compound	system	functional	remark	isotropic ¹⁷⁷Hf hyperfine coupling a [MHz]	axial ¹⁷⁷Hf hyperfine coupling b (A∥ = a + 2b) [MHz]
monoclinic hafnia	point defect Zr_Hf, charge -1, spin 1/2, about C1 symmetry, nucleus: Hf with 7 O at 2.07 to 2.25 Å, 3.32 Å from the atom with the most spin	PBEsol on HSE06 geometries	hardly checked against measurements for such a metal; the orbital term is left out, and may be large; the isotropic part lacks core polarization	-6.67	3.21